DFT results

| Compound | Space group | Functional | Remark | Result |
|---|---|---|---|---|
| Ga2Pt3Sr | #191 | PET-MAD-S 1.6 (machine-learned potential) | - | G_VRH 69.02 GPa; Hill Young's modulus EH 175.8 GPa; elastic constant C11 213.7 GPa; elastic constant C12 74.06 GPa; elastic constant C13 82.22 GPa; elastic constant C33 268.1 GPa |
| As2O8SrZr | #12 | r2SCAN | doubtful | electron effective mass 0.99 m₀ |